First-principles data

We ran PBEsol on the beta-Co(001) surface (slab thickness = 10.4 Å) and found that its magnetic moment per atom is 1.66 μ_B/atom.
When the CrFeCoSi(110) surface (No. 216) (slab thickness = 6.0 Å) is calculated with PBE (remark: doubtful), the magnetic moment per atom is 1.15 μ_B/atom.